With r²SCAN molecular dynamics, we obtain for a recoiling Al atom in AlSb in F-43m (bonded to 4 Sb, 144-atom cell at 0 K, kicked along [-1 1 0.2], 43° from pointing at a bonded neighbour, on a line that passes 0.6 Å from the Al atom 4.3 Å ahead, one trajectory after a recoil of 9.95 eV) a recoil atom displacement after 36.41 fs of 2.44 Å, a recoil atom displacement after 54.12 fs of 3.37 Å, a recoil atom displacement after 82.91 fs of 4.41 Å, a recoil atom displacement after 122.26 fs of 5.65 Å, a recoil atom displacement after 179.82 fs of 5.23 Å and a recoil atom displacement after 272.34 fs of 4.56 Å.

With r²SCAN molecular dynamics, we obtain for a primary knock-on indium atom in InGaAs2 (CuAu-ordered zinc-blende lattice, recoiling atom coordinated by 4 As, 144-atom supercell at 0 K, launched along [-0.52 -0.3 1] (24° from the nearest bonded neighbour), 1.1 Å impact parameter on the As atom 2.4 Å ahead, one trajectory, recoil energy 17.2 eV) a recoil atom displacement after 73.37 fs of 2.40 Å, a recoil atom displacement after 115.82 fs of 3.09 Å, a recoil atom displacement after 167.99 fs of 3.36 Å, a recoil atom displacement after 250.49 fs of 3.20 Å, a recoil atom displacement after 377.99 fs of 2.24 Å and a recoil atom displacement after 557.99 fs of 0.69 Å.